Computed values

LAK predicts that SnGe$_3$ (space group P$\bar{6}$m2) (remark: doubtful: it includes the strain energy of another functional's geometry) has a formation energy from the elements of 0.08 eV/atom.
PET-OMAD-S (machine-learned potential) predicts that TaWMo$_2$As$_4$ (space group Pmm2) has a formation energy from the elements of -0.26 eV/atom.